| Compound | Space group | Theory | Computed band gap [eV] | experiment |
|---|---|---|---|---|
| Rb2Hg(SeO3)2 | R-3m | r2SCAN | 2.60 | - |
| LiPa5Se8 | I-4 | HSE06 | 0.00 | - |
| Sr2TaN3 | Cmcm | HSE06 | 1.79 | - |
| La4MgTe7 | Cm | HSE06 | 0.86 | - |
| MnP2O7 | P21 | HSE06 | 3.26 | - |
| SiPN3 | Cc | r2SCAN | 4.49 | - |
| Mg2Ru5AlB2 | P4/mbm | r2SCAN | 0.00 | - |
| Cr2P | Pnma | HSE06 | 0.00 | - |
| chalcopyrite CuInTe2 | - | HSE06 | 1.02 | band gap = 0.94 eV (chalcopyrite, single crystal, 1.1e+17 carriers per cm³, 300 K, p-type, as-grown with slight In excess, optical absorption) |
| Ca5FeSi6O18 | P-1 | HSE06 | 4.03 | - |
| C2H10Cl2N2Pt | P4/mnc | HSE06 | 1.89 | - |
| C18H16 | P21/c | HSE06 | 2.32 | - |